| formula | space group | system | method | relative contribution of four-phonon processes to the scattering of heat-carrying modes at 300 K, from the Boltzmann transport equation with the PBEsol functional [%] | mean free path at which the normalised cumulative κ_ph reaches 0.5 at 300 K in PBEsol BTE calculations [nm] |
|---|---|---|---|---|---|
| Ba3Ta4O12 | Im-3m | temperature: 300 | PBEsol | 3.8 | 31.2 |